Relaxed structures from a DFT study of these cases:
- an O vacancy with added N near the interface of amorphous HfO2 on amorphous Al2O3
- an O vacancy near the interface of amorphous HfO2 on amorphous Al2O3

They can include metastable forms and reference structures, such as a clean host or a free molecule. Learned potentials proposed many of the starting structures, and made any amorphous part.

A periodic cell (Al52Hf40NO157, charge +3), relaxed in r2SCAN:
250
Lattice="11 0 0 0 11 0 0 0 23.3476" pbc="T T T"
Al 3.34 7.151 0.044
O 0.761 4.493 0.147
Hf 0.076 6.53 0.274
Hf 1.232 9.476 0.3
Hf 4.701 2.222 0.427
O 9.676 3.076 0.507
O 2.465 0.136 0.569
O 3.78 5.436 0.558
O 7.117 7.248 0.617
Hf 8.182 1.83 0.795
Hf 8.073 8.924 1.066
Hf 4.516 9.976 1.052
O 1.8 7.616 1.2
O 10.049 8.192 1.159
O 4.43 7.81 1.382
O 8.611 10.972 1.48
O 7.497 4.971 1.577
O 0.973 1.885 1.678
Hf 5.403 5.761 1.808
O 6.336 9.804 1.812
O 5.078 3.694 1.941
O 4.439 1.064 2.027
O 10.194 5.584 2.015
Hf 0.055 3.71 2.108
O 0.873 9.925 2.302
O 7.097 1.759 2.635
Hf 2.323 0.668 2.753
O 3.456 9.863 2.833
O 1.707 4.371 2.891
Hf 2.904 7.918 3.096
Hf 10.652 8.467 3.125
O 8.463 9.049 3.163
Hf 8.495 5.27 3.305
Hf 7.42 10.886 3.342
O 3.952 6.233 3.365
O 9.567 3.466 3.544
O 6.617 6.444 3.482
Hf 5.292 2.54 3.625
O 1.129 7.283 3.639
O 3.443 1.813 4.104
O 9.445 7.001 4.14
O 7.107 3.978 4.336
O 8.965 0.555 4.523
O 1.259 0.784 4.469
O 4.556 4.148 4.548
Hf 2.645 4.946 4.463
Hf 7.486 7.939 4.702
O 6.327 9.731 4.665
Hf 8.39 2.517 5.044
O 10.762 9.186 5.006
O 6.458 1.553 5.186
O 3.177 8.174 5.255
Hf 10.742 0.114 5.525
O 1.812 3.43 5.497
Hf 5.812 5.528 5.451
O 7.821 6.057 5.683
O 1.367 6.012 5.8
O 5.757 7.541 5.826
Hf 10.498 7.212 6.036
Hf 4.714 9.302 5.972
O 4.16 0.226 6.052
Hf 2.601 1.583 6.06
O 10.081 5.128 6.125
O 10.304 2.101 6.21
O 8.557 8.653 6.206
O 3.912 5.541 6.546
O 4.284 2.756 6.809
O 1.426 0.003 6.894
O 8.137 3.188 6.907
Hf 0.637 4.151 6.956
Hf 2.662 7.096 7.046
Hf 5.65 1.257 7.184
O 0.906 8.204 7.271
O 6.347 5.045 7.404
O 9.917 10.639 7.448
Hf 8.442 5.144 7.468
O 7.716 0.843 7.629
Hf 7.961 9.854 7.62
O 5.891 10.094 7.615
O 1.602 2.47 7.824
O 9.579 6.995 7.843
O 3.701 8.707 7.825
Hf 9.435 1.847 8.097
Hf 4.726 4.184 8.172
O 1.526 5.556 8.241
O 10.076 3.878 8.417
Hf 0.668 9.921 8.398
O 3.925 0.84 8.654
O 5.925 2.594 8.79
O 4.03 6.035 9.244
O 0.003 0.827 9.405
O 8.502 9.313 9.42
Hf 4.295 9.973 9.363
O 3.324 3.461 9.516
O 8.354 5.571 9.525
Hf 2.156 1.628 9.597
O 2.15 10.432 9.743
Hf 9.443 7.373 9.856
O 5.869 8.483 9.942
O 8.916 2.246 10.04
Hf 2.25 5.066 9.973
O 0.264 8.493 9.997
O 5.829 0.021 10.42
O 0.88 3.699 10.42
Hf 9.529 4.152 10.527
Hf 5.431 2.105 10.727
Hf 4.743 7.154 10.751
O 5.4 4.141 10.951
O 10.462 6.056 11.031
O 3.544 8.779 10.972
Hf 7.288 9.743 11.084
Hf 10.18 1.015 11.336
O 3.616 1.562 11.251
O 2.416 6.588 11.373
O 8.403 7.941 11.508
Hf 1.48 8.989 11.597
O 1.245 1.493 11.65
O 8.25 0.367 11.767
O 8.178 4.461 12.028
Al 6.461 4.772 12.127
O 6.144 6.554 12.063
O 10.926 10.2 12.088
O 10.243 2.949 12.162
Al 0.967 3.261 12.151
N 2.375 5.505 12.361
O 6.367 2.121 12.598
Al 2.699 1.262 12.766
O 0.932 5.066 12.832
Al 10.661 6.467 12.752
Al 7.494 7.405 12.981
O 6.823 9.168 12.977
O 0.927 7.663 13.074
O 2.106 10.451 13.178
Al 8.031 1.417 13.298
O 2.207 2.989 13.405
O 9.051 6.351 13.548
O 9.814 0.853 13.607
O 4.153 0.706 13.705
O 6.554 4.661 13.892
Al 2.694 6.661 13.895
Al 0.276 10.736 13.882
Al 8.335 4.593 13.986
O 3.513 8.236 13.952
Al 5.558 1.632 14.143
O 8.575 2.859 14.273
Al 3.553 10.056 14.292
O 4.338 5.939 14.441
O 6.961 0.557 14.482
O 6.758 7.343 14.719
Al 6.815 9.799 14.655
Al 1.602 4.018 14.808
O 0.864 1.231 14.873
Al 10.187 2.179 14.859
Al 4.927 7.611 15.01
O 10.833 3.915 15.161
Al 5.351 4.677 15.151
O 1.915 5.777 15.202
O 5.154 9.531 15.241
O 10.779 9.692 15.207
O 5.165 2.884 15.346
O 8.199 9.23 15.598
O 8.403 5.234 15.778
O 2.964 10.712 15.814
Al 8.191 7.35 15.899
Al 2.147 1.27 16.108
O 2.398 3.13 16.08
O 9.973 7.111 16.179
O 9.618 1.259 16.272
Al 10.197 5.21 16.424
Al 9.309 10.45 16.357
Al 0.048 8.489 16.494
O 4.358 7.403 16.665
O 5.825 4.928 16.884
Al 2.171 6.218 16.939
Al 4.32 10.285 17.02
Al 5.465 2.417 17.109
O 5.214 0.755 17.162
O 1.603 7.912 17.169
O 7.202 2.851 17.326
Al 7.622 4.65 17.316
O 0.636 5.485 17.406
Al 8.492 1.685 17.542
O 7.374 7.186 17.491
O 10.348 9.725 17.626
O 8.008 10.997 17.598
O 2.449 1.494 17.805
Al 5.635 7.643 17.831
Al 2.544 3.329 17.87
O 9.512 4.312 17.865
O 3.167 5.173 17.953
O 5.567 9.374 18.028
O 2.977 10.041 18.248
O 4.4 3.16 18.414
Al 4.9 4.987 18.474
Al 2.111 8.641 18.717
Al 6.943 10.217 18.726
O 1.136 3.531 18.975
O 9.11 2.041 19.124
Al 0.116 5.046 19.088
O 7.601 5.117 19.061
O 5.328 6.594 19.19
Al 10.691 10.366 19.247
Al 2.69 0.472 19.309
Al 8.034 6.937 19.273
O 9.764 6.792 19.502
O 7.721 8.827 19.514
O 0.864 0.596 19.618
Al 8.785 3.815 19.572
O 0.652 8.957 19.675
O 1.131 6.226 20.001
O 3.054 7.902 19.976
O 6.713 0.416 20.087
Al 1 2.283 20.217
O 2.759 1.993 20.296
O 5.359 4.428 20.283
Al 3.989 3.202 20.423
O 9.442 10.775 20.39
Al 8.266 1.273 20.532
O 10.226 4.216 20.54
Al 0.012 7.527 20.477
O 3.78 10.631 20.584
Al 2.702 6.293 20.816
O 7.828 3.03 20.87
Al 5.739 6.087 20.994
O 7.302 6.951 21.019
O 2.999 4.519 21.161
Al 7.289 8.693 21.218
Al 4.006 8.868 21.157
Al 5.309 0.269 21.267
O 5.073 2.222 21.455
O 5.701 9.351 21.498
Al 6.386 3.482 21.665
O 4.344 6.958 21.743
O 0.484 2.414 21.921
Al 9.575 10.632 22.133
O 0.109 8.081 22.189
O 8.498 1.007 22.314
Al 10.385 3.87 22.338
O 6.389 5.09 22.439
O 8.426 9.301 22.439
O 1.962 6.339 22.471
O 9.474 5.552 22.726
O 3.161 8.959 22.806
Al 2.523 4.544 22.931
O 0.129 10.955 22.867
O 5.196 0.329 23.055
Al 1.357 1.525 23.281
O 6.625 2.706 23.316
O 2.834 2.772 23.259
Al 7.798 5.735 23.309

A periodic cell (Al52Hf40NO157, charge +2, net moment 1 μB), relaxed in r2SCAN:
250
Lattice="11 0 0 0 11 0 0 0 23.3476" pbc="T T T"
Al 3.333 7.154 0.041
O 0.756 4.495 0.149
Hf 0.069 6.533 0.274
Hf 1.219 9.477 0.306
Hf 4.691 2.231 0.423
O 9.67 3.074 0.509
O 3.777 5.436 0.548
O 2.454 0.138 0.567
O 7.11 7.244 0.636
Hf 8.172 1.829 0.792
Hf 4.507 9.977 1.044
Hf 8.066 8.927 1.065
O 1.792 7.617 1.204
O 10.038 8.19 1.163
O 4.425 7.811 1.377
O 8.606 10.97 1.478
O 7.494 4.962 1.583
O 0.971 1.885 1.678
Hf 5.394 5.763 1.811
O 6.328 9.81 1.808
O 5.073 3.694 1.942
O 4.427 1.068 2.023
O 10.193 5.582 2.019
Hf 0.056 3.71 2.111
O 0.858 9.926 2.306
O 7.085 1.748 2.622
Hf 2.325 0.67 2.755
O 3.445 9.861 2.821
O 1.701 4.359 2.913
Hf 2.899 7.913 3.107
Hf 10.644 8.462 3.132
O 8.454 9.041 3.164
Hf 8.492 5.26 3.312
O 3.935 6.219 3.344
Hf 7.413 10.881 3.353
O 9.571 3.458 3.548
O 6.614 6.426 3.495
Hf 5.298 2.535 3.623
O 1.123 7.282 3.647
O 3.45 1.814 4.108
O 9.444 6.991 4.143
O 7.117 3.957 4.343
O 8.979 0.542 4.507
O 1.276 0.771 4.476
O 4.574 4.146 4.547
Hf 2.66 4.929 4.478
Hf 7.492 7.921 4.709
O 6.327 9.704 4.663
O 10.761 9.174 5.013
Hf 8.406 2.499 5.051
O 6.473 1.522 5.164
O 3.193 8.151 5.254
Hf 10.755 0.105 5.529
O 1.83 3.414 5.514
Hf 5.834 5.501 5.482
O 7.841 6.033 5.692
O 1.396 5.997 5.812
O 5.774 7.516 5.842
O 4.173 0.2 6.026
Hf 4.718 9.273 5.983
Hf 2.619 1.567 6.076
O 10.112 5.124 6.143
Hf 10.508 7.203 6.054
O 10.311 2.079 6.199
O 8.563 8.627 6.216
O 3.94 5.515 6.555
O 4.308 2.735 6.819
O 8.159 3.177 6.91
O 1.436 10.993 6.899
Hf 0.672 4.149 6.985
Hf 2.687 7.05 7.087
Hf 5.659 1.216 7.172
O 0.928 8.181 7.273
O 6.375 5.015 7.427
O 9.928 10.612 7.443
Hf 8.474 5.13 7.488
O 7.733 0.818 7.586
Hf 7.973 9.829 7.633
O 5.905 10.068 7.609
O 1.615 2.459 7.84
O 3.72 8.675 7.839
O 9.597 6.984 7.864
Hf 9.446 1.829 8.096
Hf 4.769 4.146 8.218
O 1.585 5.541 8.257
O 10.109 3.857 8.423
Hf 0.667 9.889 8.397
O 3.906 0.772 8.612
O 5.939 2.526 8.785
O 4.088 6.002 9.238
O 0.019 0.806 9.389
O 8.518 9.314 9.434
Hf 4.321 9.931 9.389
O 3.333 3.407 9.531
O 8.378 5.539 9.536
Hf 2.191 1.567 9.59
O 2.155 10.367 9.766
Hf 9.458 7.354 9.904
O 5.903 8.464 9.938
O 8.902 2.226 10.011
Hf 2.3 5.031 10.015
O 0.214 8.535 9.992
O 5.869 0.006 10.378
O 0.845 3.806 10.512
Hf 9.555 4.129 10.552
Hf 5.487 2.058 10.737
Hf 4.783 7.114 10.768
O 5.493 4.1 10.887
O 2.108 6.89 10.996
O 3.635 8.803 11.05
O 10.434 6.051 11.102
Hf 7.3 9.719 11.096
O 3.662 1.494 11.211
Hf 10.19 0.962 11.317
O 8.39 7.937 11.514
O 1.265 1.503 11.603
Hf 1.497 8.994 11.579
O 8.254 0.351 11.773
N 2.884 6.156 11.868
O 10.201 2.83 12.13
O 8.216 4.444 12.063
Al 6.494 4.731 12.124
O 6.191 6.512 12.053
O 10.926 10.177 12.114
Al 0.91 3.28 12.228
O 6.4 2.121 12.604
Al 2.719 1.274 12.73
Al 10.71 6.329 12.846
Al 7.505 7.386 12.999
O 6.814 9.149 12.988
O 0.701 4.869 13.131
O 0.974 7.601 13.079
O 2.105 10.468 13.181
Al 8.067 1.402 13.314
O 2.269 2.979 13.357
O 4.192 0.691 13.65
O 9.027 6.364 13.591
O 9.802 0.818 13.652
Al 2.619 6.727 13.755
O 6.546 4.624 13.899
Al 0.28 10.736 13.898
Al 8.334 4.586 14.019
O 3.496 8.273 13.988
Al 5.576 1.621 14.134
O 8.587 2.85 14.295
Al 3.56 10.078 14.288
O 4.306 5.918 14.379
O 6.967 0.542 14.489
Al 1.514 4.128 14.712
O 6.723 7.332 14.729
Al 6.802 9.779 14.664
O 0.857 1.25 14.862
Al 10.186 2.168 14.91
Al 4.877 7.579 14.993
Al 5.303 4.66 15.126
O 1.92 5.87 15.162
O 10.787 9.687 15.223
O 10.804 3.856 15.332
O 5.147 9.541 15.279
O 5.159 2.846 15.361
O 8.194 9.211 15.598
O 8.396 5.23 15.807
O 3.015 10.824 15.792
Al 8.182 7.326 15.887
O 2.373 3.225 16.015
Al 2.16 1.37 16.058
O 9.961 7.105 16.2
O 9.619 1.235 16.306
Al 9.297 10.433 16.361
Al 10.212 5.21 16.461
Al 0.039 8.479 16.503
O 4.31 7.351 16.654
O 5.798 4.915 16.87
Al 2.222 6.273 16.89
Al 4.318 10.326 17.011
Al 5.468 2.425 17.133
O 1.602 7.948 17.174
O 5.261 0.755 17.301
O 7.21 2.868 17.337
Al 7.593 4.676 17.326
O 0.675 5.529 17.403
O 7.346 7.174 17.482
Al 8.476 1.673 17.551
O 10.322 9.706 17.638
O 7.986 10.99 17.596
O 2.456 1.563 17.764
Al 2.513 3.401 17.814
Al 5.601 7.631 17.807
O 9.545 4.377 17.936
O 3.162 5.2 17.95
O 5.517 9.353 18.017
O 2.95 10.08 18.218
O 4.387 3.183 18.419
Al 4.884 4.995 18.47
Al 2.101 8.675 18.714
Al 6.871 10.247 18.701
O 1.139 3.556 18.972
O 9.097 2.055 19.126
Al 0.116 5.059 19.07
O 7.579 5.129 19.071
O 5.313 6.6 19.184
Al 10.679 10.382 19.237
Al 2.676 0.514 19.265
Al 8.003 6.968 19.268
O 9.726 6.856 19.523
O 7.662 8.855 19.498
O 0.846 0.632 19.567
Al 8.783 3.837 19.582
O 0.655 8.99 19.694
O 1.101 6.245 20.015
O 3.042 7.917 19.965
O 6.695 0.427 20.093
Al 0.989 2.304 20.205
O 2.743 1.997 20.298
O 5.347 4.44 20.29
Al 3.972 3.211 20.402
O 9.436 10.785 20.39
Al 8.252 1.281 20.53
Al 10.995 7.556 20.48
O 10.227 4.225 20.553
O 3.764 10.642 20.56
Al 2.682 6.305 20.806
O 7.82 3.041 20.875
Al 5.726 6.099 20.991
O 7.277 6.977 21.017
O 2.981 4.527 21.15
Al 3.987 8.884 21.149
Al 7.264 8.72 21.205
Al 5.283 0.286 21.261
O 5.054 2.235 21.45
O 5.676 9.367 21.512
Al 6.371 3.494 21.659
O 4.327 6.966 21.736
O 0.478 2.414 21.918
Al 9.564 10.635 22.131
O 0.104 8.095 22.2
O 8.486 1.009 22.312
Al 10.38 3.871 22.341
O 6.385 5.102 22.439
O 8.409 9.306 22.435
O 1.953 6.344 22.471
O 9.464 5.557 22.734
O 3.147 8.964 22.804
Al 2.516 4.549 22.921
O 0.116 10.959 22.869
O 5.175 0.341 23.05
Al 1.349 1.526 23.278
O 6.615 2.71 23.31
O 2.824 2.778 23.256
Al 7.791 5.735 23.319

A periodic cell (Al52Hf40NO157, charge +1, net moment 2 μB), relaxed in r2SCAN:
250
Lattice="11 0 0 0 11 0 0 0 23.3476" pbc="T T T"
Al 3.327 7.165 0.028
O 0.759 4.503 0.145
Hf 0.061 6.541 0.277
Hf 1.222 9.49 0.301
Hf 4.699 2.248 0.426
O 9.673 3.073 0.5
O 3.773 5.45 0.536
O 2.454 0.149 0.556
O 7.096 7.246 0.625
Hf 8.178 1.828 0.789
Hf 4.496 9.99 1.031
Hf 8.044 8.934 1.07
O 1.792 7.628 1.166
O 10.017 8.191 1.154
O 4.42 7.835 1.357
O 8.608 10.972 1.473
O 7.483 4.963 1.569
O 0.978 1.9 1.672
Hf 5.373 5.786 1.822
O 6.315 9.831 1.798
O 5.07 3.717 1.935
O 4.415 1.099 2.021
O 10.178 5.582 2.003
Hf 0.058 3.725 2.125
O 0.855 9.922 2.295
O 7.067 1.758 2.594
Hf 2.331 0.703 2.768
O 3.438 9.895 2.796
O 1.684 4.372 2.936
Hf 2.868 7.951 3.091
Hf 10.613 8.478 3.128
O 8.418 9.045 3.158
Hf 8.461 5.253 3.297
O 3.895 6.251 3.309
Hf 7.4 10.903 3.36
O 9.558 3.462 3.54
O 6.593 6.422 3.491
Hf 5.294 2.565 3.626
O 1.095 7.292 3.583
O 3.455 1.841 4.124
O 9.395 6.982 4.129
O 7.116 3.973 4.357
O 8.971 0.563 4.487
O 1.268 0.824 4.468
Hf 2.649 4.995 4.51
O 4.557 4.166 4.553
Hf 7.429 7.921 4.697
O 6.303 9.731 4.659
O 10.723 9.203 4.981
O 6.469 1.533 5.136
Hf 8.401 2.514 5.066
O 3.114 8.277 5.198
Hf 10.759 0.128 5.521
O 1.846 3.464 5.547
Hf 5.757 5.506 5.574
O 1.269 6.048 5.763
O 7.774 6.084 5.765
O 5.719 7.555 5.813
O 4.174 0.252 6.023
Hf 10.386 7.202 6.049
Hf 4.679 9.307 5.977
Hf 2.629 1.625 6.123
O 10.268 2.09 6.194
O 10.039 5.102 6.158
O 8.543 8.633 6.185
O 3.819 5.742 6.347
O 1.419 0.03 6.877
O 8.097 3.173 6.934
O 4.366 2.81 6.973
Hf 0.652 4.195 7
Hf 2.558 7.138 7.012
Hf 5.653 1.245 7.162
O 0.798 8.234 7.224
O 9.897 10.626 7.431
O 7.725 0.812 7.534
O 6.278 5.018 7.485
Hf 8.408 5.12 7.51
Hf 7.938 9.829 7.605
O 5.878 10.07 7.603
O 1.575 2.474 7.83
O 3.658 8.697 7.815
O 9.522 6.967 7.869
Hf 9.427 1.82 8.1
O 1.578 5.6 8.209
O 10.095 3.843 8.424
Hf 0.627 9.918 8.391
O 3.851 0.776 8.582
Hf 4.942 4.043 8.647
O 6.014 2.341 8.913
O 10.993 0.814 9.381
O 4.222 5.88 9.445
O 8.436 9.273 9.406
Hf 4.27 9.944 9.382
Hf 2.217 1.64 9.573
O 3.206 3.487 9.569
O 8.368 5.492 9.553
O 2.129 10.344 9.743
Hf 9.441 7.35 9.887
O 0.1 8.605 9.946
O 8.879 2.213 10.017
O 5.781 8.425 9.973
Hf 2.242 5.242 10.052
O 5.892 10.934 10.322
O 0.821 3.882 10.517
Hf 9.591 4.103 10.54
O 2.358 7.225 10.541
O 5.644 3.946 10.785
Hf 5.654 1.869 10.875
Hf 4.548 7.232 10.909
O 10.47 6.072 11.069
Hf 7.262 9.633 11.08
O 3.754 1.5 11.201
O 3.716 9.125 11.248
Hf 10.197 0.913 11.315
O 1.319 1.505 11.548
O 8.324 7.861 11.486
Hf 1.58 8.964 11.467
O 8.228 0.305 11.767
O 10.232 2.778 12.118
O 8.231 4.442 12.059
Al 6.498 4.738 12.066
O 6.079 6.485 12.064
O 10.964 10.162 12.099
Al 0.943 3.265 12.187
N 2.99 5.638 12.181
Al 2.763 1.245 12.697
O 6.461 2.083 12.72
Al 10.735 6.319 12.812
Al 7.459 7.329 12.987
O 1.067 7.523 12.984
O 6.814 9.104 12.997
O 0.68 4.828 13.136
O 2.122 10.466 13.191
Al 8.1 1.338 13.352
O 2.264 2.93 13.363
O 4.24 0.658 13.639
O 9.04 6.354 13.579
O 9.818 0.768 13.658
Al 2.629 6.665 13.769
O 6.551 4.597 13.861
Al 0.319 10.692 13.878
Al 8.344 4.552 13.984
O 3.536 8.209 13.971
Al 5.612 1.553 14.216
O 8.62 2.82 14.296
Al 3.578 10.04 14.255
O 7.009 0.474 14.542
O 4.333 5.879 14.51
Al 1.529 4.087 14.704
O 6.731 7.307 14.741
Al 6.821 9.708 14.676
O 0.862 1.212 14.879
Al 10.216 2.132 14.907
Al 4.885 7.54 15.03
Al 5.358 4.619 15.143
O 1.907 5.835 15.171
O 10.809 9.647 15.21
O 10.829 3.819 15.342
O 5.159 9.503 15.286
O 5.202 2.814 15.396
O 8.219 9.167 15.614
O 8.403 5.201 15.794
O 3.045 10.797 15.773
Al 8.204 7.283 15.879
Al 2.18 1.338 16.048
O 2.398 3.195 16.009
O 9.98 7.068 16.199
O 9.635 1.209 16.307
Al 10.231 5.177 16.449
Al 9.313 10.408 16.353
Al 0.049 8.45 16.497
O 4.31 7.365 16.696
O 5.833 4.89 16.89
Al 2.229 6.243 16.89
Al 4.336 10.293 16.998
Al 5.492 2.4 17.164
O 1.61 7.92 17.168
O 5.275 0.729 17.29
Al 7.624 4.656 17.335
O 7.234 2.843 17.366
O 0.684 5.501 17.408
O 7.366 7.153 17.483
Al 8.508 1.652 17.558
O 10.34 9.684 17.632
O 8.01 10.971 17.603
O 2.468 1.539 17.757
Al 2.524 3.376 17.807
Al 5.624 7.622 17.821
O 9.547 4.353 17.925
O 3.177 5.175 17.947
O 5.537 9.343 18.027
O 2.962 10.062 18.204
O 4.397 3.159 18.424
Al 4.899 4.979 18.471
Al 2.115 8.656 18.699
Al 6.891 10.234 18.704
O 1.147 3.535 18.967
O 9.134 2.036 19.133
Al 0.131 5.046 19.072
O 7.603 5.118 19.081
O 5.33 6.585 19.188
Al 10.691 10.363 19.233
Al 2.689 0.497 19.256
Al 8.02 6.953 19.272
O 9.743 6.844 19.518
O 7.677 8.841 19.499
O 0.858 0.613 19.564
Al 8.8 3.82 19.582
O 0.673 8.975 19.685
O 1.118 6.239 20.001
O 3.061 7.908 19.952
O 6.709 0.42 20.088
Al 0.997 2.286 20.203
O 2.75 1.984 20.293
O 5.353 4.43 20.28
Al 3.976 3.202 20.398
O 9.448 10.764 20.389
Al 8.268 1.266 20.528
Al 0.01 7.546 20.478
O 3.782 10.637 20.542
O 10.238 4.224 20.55
Al 2.697 6.301 20.797
O 7.825 3.023 20.858
Al 5.735 6.09 20.988
O 7.287 6.969 21.018
O 2.99 4.524 21.142
Al 3.997 8.881 21.138
Al 7.27 8.711 21.206
Al 5.292 0.287 21.257
O 5.065 2.228 21.434
O 5.684 9.367 21.507
Al 6.38 3.483 21.646
O 4.337 6.966 21.728
O 0.487 2.416 21.913
Al 9.566 10.622 22.133
O 0.095 8.097 22.19
O 8.493 1.001 22.306
Al 10.387 3.875 22.345
O 6.394 5.091 22.419
O 8.404 9.303 22.436
O 1.953 6.347 22.451
O 9.461 5.558 22.725
O 3.146 8.974 22.779
Al 2.516 4.558 22.914
O 0.114 10.963 22.863
O 5.173 0.353 23.043
O 2.833 2.789 23.247
Al 1.357 1.537 23.279
O 6.623 2.709 23.296
Al 7.786 5.738 23.311
